First-principles data

Q: What does PBEsol on r2SCAN geometries give for interstitial Li in hexagonal molybdenum phosphide [No. 187] (remark: not checked against measurements)?
A: The heat of solution of Li from bulk lithium is 1.86 eV.